Formula & Space group & Case & Theory & Remark & Surface binding energy per adsorbed F atom with respect to ½ F$_{2}$ (negative if favourable, not ZPE-corrected) [eV] \\
\hline
NbAs & I4$_{1}$md & substrate-free layer, 1.13 nm thick, parallel to the (112) plane, 10 atomic layers thick, inequivalent surfaces, Nb-terminated top covered by an ordered fluorine overlayer at 3.2 atoms nm⁻² & DFT-r2SCAN & not checked against measurements; magnetic here, unlike the bulk, perhaps spuriously & -4.85 \\